{"formula": "Bi₂Ag₂RbCs₃", "sg": "Pm, No. 6", "xc": "DFT-PBEsol", "calculated widest gap near the Fermi level [eV]": 0.847, "calculated gap between filled and empty levels [eV]": 0.847}
{"formula": "Ge3Si5", "sg": "I-42m", "xc": "DFT (r2SCAN)", "calculated widest gap near the Fermi level [eV]": 0.696, "calculated gap between filled and empty levels [eV]": 0.696}